Computed values

Q: What does rMS-RPBEl give for NbSn₄S₆Se₄ [P3m1]?
A: The density of states within about 0.4 eV of the Fermi energy is 0.168 states/eV per atom.

Q: What does r2SCAN give for HfAlPd₆ [P4/mmm]?
A: The density of states within about 0.4 eV of the Fermi energy is 0.455 states/eV per atom.